Compound  Symmetry  System  Functional  E$_{g}$ used (HSE06+SOC, < 0 for band overlap) [eV]
CuGePS  R3m, #160  temperature: 600, bands: hse06, doping: 19  r²SCAN's bands fitted to HSE06's (with spin-orbit coupling)  0.63